Simulation summary

Be₂Al₂Si₂P₃N₃ (P1, no. 1) by GGA-PBEsol (remark: doubtful: differences from other cells or methods may come from unequal k-meshes, smearings or other settings) → static dielectric constant 14.5